{"compound": "bare ruthenium(0001)", "system": "tricarbonyl(trimethylenemethane)ruthenium adsorbed on a full inhibitor layer of aniline (bound by aniline → C6H6N* + ½ H2; 1.9 per nm²), 1.57 nm² surface unit cell", "method": "r2SCAN+rVV10", "nearest-neighbor distance from the molecule's C to surface Ru [angstrom]": 1.94, "precursor Ru height above the top non-hydrogen atom of the undisturbed layer [angstrom]": 0.1, "sum of the Bader net atomic charges over the adsorbed molecule [e]": -1.50}